| formula | case | functional | remark | shortest bond from adsorbate Mo to surface Ti [Å] |
|---|---|---|---|---|
| MoCl5 adsorbed on bare TiN(111), ending in Ti | coverage 1.08 per nm², intact | rev-vdW-DF2 | at best metastable, as a reacted form is lower in r2SCAN+rVV10 | 2.54 |